First-principles data

1. ordered Cd$_{0.75}$Zn$_{0.125}$Hg$_{0.125}$S$_{0.75}$Te$_{0.25}$ (space group P1): Stillinger-Weber (force field) G$_{Hill}$ 32.03 GPa, modulus of elasticity (Hill average) 81.55 GPa, highest phonon frequency at q = 0 for the cell used in the calculation 397.4 1/cm, ΔE$_{mix}$ vs. Cm Cd$_{3}$ZnS$_{3}$Te and Cm Cd$_{3}$HgS$_{3}$Te -0.385 meV atom⁻¹, ν (Hill average) 0.273, polycrystalline longitudinal sound velocity 4.325 km/s
2. high-pressure uranium(VI) oxide, (100) slab, 10.4 Å film: r²SCAN+rVV10 ionization energy 7.2 eV
3. Hf1 Se6 Sn2 (space group P$\bar{3}$m1), neutral Se on the Sn site (Se$_\text{Sn}$), 36-atom cell, from the pure elements: DFT-LDA (remark: doubtful: it includes the strain energy of another functional's geometry) energy of formation 1.5 eV
4. Ag1 Ba2 In2 (space group C2/m): HISS mean density of states in a window of roughly ±0.2 eV centred on E$_{F}$ 0.484 states/eV per atom
5. Cu1 Ni3 (space group R$\bar{3}$m), (11$\bar{2}$0) slab, 6.2 Å film: BEEF-vdW (remark: doubtful: it includes the strain energy of another functional's geometry) surface formation energy 2.0 J/m²
6. ordered Sn$_{0.4}$Ge$_{0.6}$ (space group C2/m), neutral Ge vacancy (V$_\text{Ge}$) (site 1 of 3), 30-atom cell, Ge-rich: PET-MAD-S 1.6 (machine-learned potential) energy of formation 1.8 eV
7. Al1 As3 Ga2 (space group P3m1), neutral Ga vacancy (V$_\text{Ga}$) (site 1 of 4), 36-atom cell: DFT-LDA total spin magnetic moment of the cell 1 μ_B, highest spin moment of any atom 0.115 μ_B
8. VNICl3, S substituting for Cl (site 3 of 3) in a sheet, 5.56% S: HSE calculated width of the largest electronic gap close to E$_{F}$ 1.507 eV, calculated gap between the highest occupied and lowest unoccupied levels 1.507 eV, total spin magnetic moment of the cell 1 μ_B, highest spin moment of any atom 0.477 μ_B
9. Ca3Hg2As2P2 (space group Cm): HSE formation energy -0.8 eV per atom
10. Al4 Mg1 Sr1 (space group P$\bar{3}$m1), Ag incorporated on the Mg sublattice (Ag$_\text{Mg}$), 1 in 9: PET-OMat-S (machine-learned potential) substitution energy 0.3 eV
11. C2 In1 Sn1 Ti4 (space group P$\bar{6}$m2): GGA-PBEsol B$_{0}$ 143 GPa
12. Be1 Cd3 Se1 Te3 (space group Cm): PET-OMAD-S (machine-learned potential) formation energy -0.4 eV per atom